When SiHMe3 adsorbed on Si(111), with one CH3 on each top Si atom (coverage 0.87 per nm², intact) is calculated with RPBE-D3//r²SCAN+rVV10 (remark: not checked against measurements), the adsorption energy (negative if bound) is -0.28 eV. When Ge dangling bond with two Ge and one O back bonds near the Ge(001)/SiO$_2$ interface (0.6 Å into the Ge from interface 1, total charge 0, reaction: Ge• + NH3 → Ge-NH2 + H) is calculated with r²SCAN+rVV10 + transition-state theory with a kT/h prefactor (remark: one path at one site in one model; the bonds that change differ from those named; the released atom ends up bonded, not free; not checked against measurements), the log10 of the zero-point-corrected reverse rate per second (at 125 °C) is 9.7 and the log10 of the zero-point-corrected reverse rate per second (at 400 °C) is 11.2. When gaseous NiCl2(C2H4) (name: dichloro(ethylene)nickel) is calculated with binary-encounter-Bethe (BEB) theory on G0W0 levels//ωB97X-D3(BJ) (remark: not checked against measurements), the peak total electron-impact ionization cross section is 14.9 Å² and the electron energy at the peak of the ionization cross section is 80 eV. When one Ne atom in non-crystalline MgAl$_2$O$_4$ (at one cell's bottleneck, in a ring of 5 Al and 5 O atoms, centred 1.16 Å from the nearest atom of the undisturbed glass, closest contact Ne to Al 2.15 Å) is calculated with rev-vdW-DF2 on r²SCAN+rVV10 geometries (remark: not checked against measurements; a learned potential made the glass; bonds of the glass change), the barrier to permeation (highest point of the easiest path through the glass, relative to the free gas) is 3.31 eV and the barrier to diffusion (highest point of the easiest path through the glass, relative to the lowest site) is 2.72 eV. When the point defect Pd$_{\mathrm{Si}}$ in 4H-SiC (4H polytype, charge 0, spin 1, on the hexagonal site of Si, about Cs symmetry, nucleus: C with 3 Si at 1.84 to 1.85 Å and 1 Pd at 2.10 Å, 2.1 Å from the atom with the most spin) is calculated with PBEsol on HSE06 geometries (remark: the ground state is unsure), the isotropic ¹³C hyperfine coupling a is 21.2 MHz, the axial ¹³C hyperfine coupling b (A∥ = a + 2b) is 11.7 MHz and the net spin on the atom (in its Voronoi cell) is 0.283 electrons. We ran r²SCAN on r²SCAN+rVV10 geometries on a C atom (in C6H15O3Ti; bonded to H, O and 2 C; one of 2 alike) of the adsorbed product of the step O-Ti(OiPr)3* + H2O → O-Ti(OH)(OiPr)2* + iPrOH (earlier: Ti(OiPr)4 binds at O-H and loses OiPr as iPrOH) on amorphous Ta$_2$O$_5$ bearing 4.7 OH groups per square nanometer (coverage 0.79 per nm²) (remark: one small patch, and a learned potential made the glass; the surface is metastable, as it has a lower form; the product may have lower forms) and found that its Bader charge of C (ground state) is 0.51 e, its Bader charge of C (with the core hole, counting its charge) is -0.54 e, its adsorbate's gain of Bader electrons with the core hole (which overstates the charge transfer) is 0.12 and its range of the initial-state C 1s shifts over the like atoms (highest less lowest) is 0.07 eV. When the elementary step AlCl3* → AlCl2* + Cl* on the Al/Cu-terminated η2-CuAl(001) surface, with cell axes ordered b < c < a is calculated with harmonic transition-state theory on optB88-vdW//rev-vdW-DF2 (remark: the same calculation in rev-vdW-DF2 missed its lab check on barriers), the log10 of the forward rate constant in s⁻¹ (200 °C) is 7.1, the log10 of the forward rate constant in s⁻¹ (300 °C) is 8.1, the log10 of the forward rate constant in s⁻¹ (400 °C) is 8.8, the log10 of the backward rate constant in s⁻¹ (300 °C, per site at unit coverages) is 9.0 and the log10 of the reaction probability per collision from the gas (300 °C) is 0.0. When interstitial B in wurtzite AlN (P63mc) (charge +3) is calculated with PBEsol (partly with r²SCAN force constants) + T-matrix (remark: not checked against measurements; the defect's scattering is probably a little low; a charged defect's resonance can depend on the cell's size; from a small supercell, whose images affect the defect strongly), the lowest resonant phonon-scattering frequency (sharp or broad, from the scattering phase shifts) is 4.9 THz. When the reaction Co(tmeda)Cl2* → Co(CH3N(CH2)CH2CH2N(CH3)CH3)Cl2* + H* on Co/Si-terminated CoSi(100) precovered with 5.1 CH3 per nm² (1.56 nm² cell, tmeda: tetramethylethylenediamine) is calculated with rev-vdW-DF2 (remark: this method missed its lab check on clean surfaces' barriers; the barrier may be too low, as DFT didn't follow the whole path; the clean surface was searched harder than the layer; it binds differently on the clean surface), the energy of the transition state less that on the clean surface, both relative to the gas is 2.24 eV. We ran DFT (r2SCAN) on the (S$_{\mathrm{O}}$ + N$_{\mathrm{O}}$) complex in β-Ga$_2$O$_3$ (charge +3, at a 3-fold site of O, C1 symmetry, local vibrational mode: the only one, shared by the defect's N and S) (remark: its lab check passed, but had no case like this) and found that its isotope shift of the harmonic wavenumber (³⁴S in place of ³²S at the defect's S) is -7.4 cm-1 and its isotope shift of the harmonic wavenumber (¹⁵N in place of ¹⁴N at the defect's N) is -20.4 cm-1. When substitutional P on the Ru site in amorphous Ru$_{50}$Zr$_{50}$ (mean over sites) is calculated with PBEsol on r²SCAN geometries (remark: not checked against measurements; a learned potential made the glass; sites were chosen for an easy hop of the host's atom), the binding energy to a neighbouring Ru vacancy (positive if they attract) is 0.25 eV and the barrier to hop into a neighbouring Ru vacancy is 0.92 eV. When P at a vacancy trap on the Ti sublattice of TiN (Fm$\bar{3}$m, cubic) is calculated with r²SCAN+rVV10 on rescaled r²SCAN geometries (remark: not checked against measurements; the small cell strains the interstitial, raising its energy), the log10 of the vacancies per host atom needed to trap half of the P (100 °C) is -72.8, the log10 of the vacancies per host atom needed to trap half of the P (400 °C) is -40.5 and the log10 of the vacancies per host atom needed to trap half of the P (800 °C) is -25.6. We ran DFT (LDA) on tin-doped ZrO$_2$ in the polar Pca2_1 phase, Sn on 6.25% of cation sites (clamped to the polar phase's (001) plane at +2% biaxial strain, in its own lowest orientation, one quasi-random Zr30Sn2O64 cell) (remark: not checked against measurements) and found that its energy relative to the polar Pca21 film is -10.7 meV per formula unit. We ran optB88-vdW//rev-vdW-DF2 on W(CH$_3$)(CH)* → W(CH)* + CH$_3$* on W(110) (remark: this method puts whole depositions too far uphill) and found that its reaction energy (each species adsorbed separately) is 0.20 eV. When a surface Al atom (bonded to 5 O; 2.4 Å below the adsorbate-free surface's top heavy atom) beside reacted BCl3 (split into BCl2 (on Al and O) and Cl (on Al)) on bare non-crystalline Al$_2$O$_3$ (coverage 0.90 per nm²) is calculated with HSE06 ΔSCF on r²SCAN+rVV10 geometries (remark: its lab check passed, but had no case like this; one small patch, and a learned potential made the glass; other products may be lower), the core-level Al 2p3/2 binding-energy shift (relative to the substrate's own line) is 0.05 eV. We ran rev-vdW-DF2 on the band of the O-H stretch of OH bonded to two Ga (one mode per cell) at the reacting site after the step O-GaMe2* + H2O → O-GaMe(OH)* + CH4 (earlier: GaMe3 binds at O-H and loses Me as CH4) on amorphous InGaZnO$_4$ slab bearing 6.9 OH per square nanometer of surface (1.2 nm² cell) (remark: such values missed their lab check in r2SCAN+rVV10; one small patch, and a learned potential made the glass; the product may have lower forms) and found that its harmonic wavenumber is 3680 cm-1. When an O atom (of a hydroxyl; neighbours Ga at 1.96 Å (which has 4 O), Ga at 2.04 Å (5 O); H at 0.966 Å; 0.97 Å from the defect) at interstitial H (charge -1; as a hydroxyl; nearest metals Ga at 2.5 Å, Zn at 2.5 Å, Ga at 2.6 Å, Ga at 2.7 Å and Ga at 2.9 Å) in amorphous Ga-Zn oxide (Ga:Zn = 5:1) is calculated with HSE06 ΔSCF on r²SCAN geometries (remark: a learned potential made the glass; metals trap two of the electrons; without the cell's charged background, about 0.2 eV higher per unit of positive charge), the core-level O 1s binding-energy shift (relative to its element's mean in the defect-free film) is -0.03 eV. We ran LC-ωPBE-D3(BJ)/SMD//B3LYP-D4 on the aqueous cleavage of the Ge-O bond of Ge(GeH3)2(OH)-OGeH3 (a cluster model of germanium's native oxide) by H3PO4 (3 further explicit waters, etchant at 1 mol/L, associative path) (remark: this method missed its lab check; the change with temperature is unreliable) and found that its log10 of the Eyring rate per bond in s⁻¹ (80 °C, 1 mol/L of etchant) is 5.9 and its log10 of the Eyring rate per bond in s⁻¹ (160 °C, 1 mol/L of etchant) is 5.2. When Ni(CO)3 adsorbed on Si-terminated NiSi2(111) precovered with 15.6 Ni per nm² (1.15 nm² cell) is calculated with r²SCAN+rVV10//rev-vdW-DF2 (remark: the same calculation in rev-vdW-DF2 missed its lab check on clean surfaces), the formation energy (against Ni(s), CH4(g), H2O(g) and H2(g)) is 3.68 eV. We ran r²SCAN ΔSCF on r²SCAN+rVV10 geometries on a Cl atom (bonded to B) of intact adsorbed BCl3 on clean monoclinic HfO$_2$(001) surface (coverage 0.95 per nm²) (remark: not checked against measurements; the surface is metastable, as it has a lower form; at best metastable, as a reacted form is lower; a bond of the surface opens) and found that its core-level Cl 2p3/2 binding-energy shift (relative to Cl bonded to B in gaseous BCl3) is -1.92 eV, its initial-state part of the Cl 2p3/2 shift (relative to Cl bonded to B in gaseous BCl3) is -0.74 eV and its final-state (screening) part of the Cl 2p3/2 shift (relative to Cl bonded to B in gaseous BCl3) is -1.18 eV. We ran r²SCAN on r²SCAN+rVV10 geometries on 2H-phase MoTe$_2$ (P63/mmc) with 6.25% substitution of Se for Te (dopant density 1.6×10²¹ cm⁻³) (bulk layered crystal, periodic array of neutral dopants, at the undoped r2SCAN+rVV10 lattice, no spin-orbit coupling) (remark: not checked against measurements) and found that its band velocity relative to the undoped band's (corrected for the array's band folding, conduction band, at the level that one electron per dopant would reach) is 0.99, its spectral weight kept by the unfolded band (conduction band, at the level that one electron per dopant would reach) is 88 %, its share of the band on Se (conduction band, at the level that one electron per dopant would reach) is 0.8 % and its share of the band on the replaced atom before doping (conduction band, at the level that one electron per dopant would reach) is 1.0 %. When the band of the Mo-O stretch of O bonded to Mo and Si (mixed with the Si-O stretch of O bonded to Mo and Si; one mode per cell) at the reacting site before the step O-MoCl4* + AlEt3 → O-MoEtCl3* + AlEt2Cl (earlier: MoCl5 binds at O-H and loses Cl as HCl) on OH-terminated α-cristobalite SiO$_2$(101) with 4.9 single Si-OH groups per nm² (1.6 nm² cell) is calculated with r²SCAN+rVV10, the mean length of the stretching bonds is 1.791 Å, the Cartesian force constant between the bond's two atoms (along the bond) is 28.7 eV/Å² and the share of the named motion in the band is 54 %. We ran CCSD(T)//ωB97X-D3(BJ) on Cl⁺ fragment ion production via e⁻ + NbCl$_5$(PH$_3$) → NbCl$_4$(PH$_3$) + Cl⁺ + 2e⁻ in the gas phase (remark: not checked against measurements) and found that its thermochemical threshold energy at 0 K is 15.82 eV. We ran RPBE on r²SCAN geometries on an added Ta atom in a-Ti$_{38}$B$_{25}$N$_{37}$ (relaxed from the largest voids, mean over sites) (remark: the same calculation in r2SCAN missed its lab check; a learned potential made the glass; the glass settled further at some sites; single hops understate the barrier to diffusion) and found that its barrier of the easiest single hop is 2.34 eV and its solution energy at the easiest hop's saddle (against bulk Ta) is 2.25 eV.